| formula | symmetry | method | result |
|---|---|---|---|
| ZnSc2S4 | Fd-3m | r2SCAN | D_calc 3.26 g/cm³; formation energy ΔE_cp relative to the most competing phases 3 meV atom⁻¹; cohesive energy 4.90 eV per atom |
| La₆FeSn₂ | No. 189 | r2SCAN | D_calc 6.54 g/cm³; formation energy ΔE_cp relative to the most competing phases 27 meV atom⁻¹; cohesive energy 4.33 eV per atom; density of states at the Fermi level 0.63 per eV per atom |